DFT results

Compound & Symmetry & Case & Method & Remark & Electron work function [eV] & experiment \\
\hline
S(11$\bar{2}$0) surface & Pm$\bar{3}$m & 16.0 Å slab & PBEsol+D3(BJ) & - & 5.1 & S (Fddd): work function = 5.4 eV \\
RuMgN$_2$(11$\bar{2}$0) surface & R3m & 4.9 Å slab & PBEsol & - & 3.9 & - \\
CoPtSi2 & Pmc21 & (010) surface, 17.7 Å film & PBEsol & - & 4.8 & - \\
Zn$_2$CdMgO$_4$(0 1 0) surface & Amm2 & 8.0 Å slab & revTPSS & - & 4.9 & - \\
NbWMo & Fmm2 & (010) surface, 9.0 Å film & PBEsol & - & 4.6 & - \\
rock-salt CdO(0 0 1) surface & - & 16.5 Å slab & PBE+D3(BJ) & doubtful & 4.9 & - \\
Al$_4$CuRu(1 0 0) surface & I422 & 9.0 Å slab & vdW-DF-cx & - & 4.4 & - \\
Hf$_2$CH(11$\bar{2}$0) surface & R$\bar{3}$m & 8.2 Å slab & PBEsol & - & 3.4 & - \\
Rb$_2$SbCl$_6$ & - & (111)-oriented film, roughly 12 Å in thickness, outermost Rb sites occupied by Na & PBEsol & - & 5.9 & - \\
Ni$_2$Fe$_3$ & - & (110)-oriented film, around 8 Å thick, {321} surface in the parent cubic setting, substitutional Ru on the outermost Fe sites & PBEsol & - & 4.8 & - \\
BSb & - & point defect Va$_{Sb}^{×}$ in a sheet, 32 atoms/cell & r2SCAN & - & 4.9 & - \\
NiCoGe$_2$(0 1 0) surface & Pmc2$_1$ & 17.9 Å slab & PBE & - & 4.4 & - \\
WTiGe(10$\bar{1}$0) surface & P$\bar{6}$2m & 18.2 Å slab & PBEsol & - & 4.4 & - \\
alpha-Pd$_3$Nb(1 0 0) surface & - & 7.8 Å slab & PBEsol & - & 4.8 & - \\
hcp Y(10$\bar{1}$1) surface & P6$_3$/mmc & 13.6 Å slab & r2SCAN & - & 3.2 & Y (hcp, P63/mmc): work function = 3.1 eV (polycrystal) \\
C40 TaSi2 & P6222 & (0001) surface, 6.5 Å film & PBE & - & 4.3 & TaSi2 (P6222): work function = 4.71 eV (298 K) \\
WGe$_2$(0 0 1) surface & I4/mmm & 12.4 Å slab & rVV10 & - & 4.7 & - \\
CSi$_3$(1 0 0) surface & Fmm2 & 5.1 Å slab & PBE & - & 4.8 & - \\
CoFeB$_2$(1 0 0) surface & Pmn2$_1$ & 9.0 Å slab & PBEsol & - & 5.2 & - \\
Ir$_3$Zr & - & (111)-oriented film, roughly 9 Å in thickness, outermost Ir sites occupied by Cd & PBEsol & - & 4.3 & - \\
BaZn2As2 & - & (101) film, about 8 Å thick (on the ordered crystal's own axes), with Bi for the outermost As & PBEsol & - & 3.7 & - \\
LiSn & P2/m & (110) surface, 8.1 Å film & PBE & - & 4.0 & - \\
PdTiSi$_2$(0 0 1) surface & P2$_1$/m & 13.7 Å slab & PBEsol & - & 4.9 & - \\
WAl12 & Im-3 & (001) surface, 11.4 Å film & PBEsol & - & 3.9 & - \\
GaP & - & (0001) film, about 13 Å thick, with B for the outermost Ga & revPBE & - & 3.8 & - \\
NiCoAs$_2$(11$\bar{2}$0) surface & P$\bar{3}$m1 & 7.2 Å slab & PBE & - & 4.9 & - \\
AlPt$_3$(1 0 1) surface & I4/mcm & 4.5 Å slab & PBEsol & - & 5.3 & - \\
NbHfCN(11$\bar{2}$0) surface & R3m & 6.3 Å slab & LDA & - & 3.9 & - \\
Lu(11$\bar{2}$0) surface & P6$_3$/mmc & 6.9 Å slab & WC & - & 2.4 & Lu (P63/mmc): work function = 3.15 eV \\
ScLa$_3$(0001) surface & P6$_3$/mmc & 5.7 Å slab & PBE & - & 3.4 & - \\
InPN$_2$ & P3m1 & atomically thin sheet, number of layers: 3 & PBE+D3(BJ) & doubtful & 4.1 & - \\
blue gold (In$_2$Au) & - & (1 1 1) surface, 11.3 Å slab & PBE+D3(BJ) & - & 4.0 & - \\